DFT results

compound & functional & remark & result \\
\hline
RhCl(PF3)2* + Si* -> Rh(PF3)2* + SiCl* on Rh (111) & rev-vdW-DF2 & the saddle is only one stage's, and another may be higher; DFT didn't follow the whole path & Rh-Cl distance in the transition state (breaking bond) 2.41 Å; Cl-Si distance in the transition state (forming bond) 2.50 Å; magnitude of the transition state's imaginary frequency (rigid slab) 87 cm-1; net Bader charge on the adsorbate in the transition state 0.54 e; zero-point correction to the forward barrier -0.01 eV \\
*RhCl(CO) → *Rh(CO) + *Cl on the Al/Rh-terminated RhAl(110) facet & rev-vdW-DF2 & - & Rh-Cl distance in the transition state (breaking bond) 2.99 Å; magnitude of the transition state's imaginary frequency (rigid slab) 79 cm-1; net Bader charge on the adsorbate in the transition state -1.54 e; zero-point correction to the forward barrier -0.02 eV \\